| compound | symmetry | theory | volume [Å³/atom] |
|---|---|---|---|
| monoclinic Ca2 Ge3 O8 | No. 12 | r2SCAN | 11.7 |